Computed values

Calculations on orthorhombic Sc2AgCu (Cmcm, No. 63) with N12 yield a DOS within ~0.2 eV of E_F of 0.783 states/eV per atom.

With DFT-r2SCAN, we obtain for ZnAlB4 (Immm) a DOS within ~0.2 eV of E_F of 0.122 states/eV per atom, a Drude plasma energy ħω_p averaged over directions of 7.678 eV and a direction-averaged resistivity scaling figure of merit (ρ_0λ) of 11.20 10⁻¹⁶ Ω m².

Calculations on trigonal MgYAu2Zn2 (P-3m1, No. 164) with r²SCAN+D3(BJ)-ATM+SOC yield a DOS within ~0.2 eV of E_F of 0.408 states/eV per atom.

Calculations on La2BiO2 (I4/mmm) with HSE12s yield a DOS within ~0.2 eV of E_F of 0.129 states/eV per atom.